| formula | theory | maximum thickness-shear electromechanical coupling coefficient k² [%] | maximum effective transverse piezoelectric coefficient e31,f [C/m²] | maximum energy harvesting figure of merit e31,f²/ε [GPa] |
|---|---|---|---|---|
| half-Heusler ZrPtSn | DFT (r2SCAN) | 0.0 | 0.02 | 0.0 |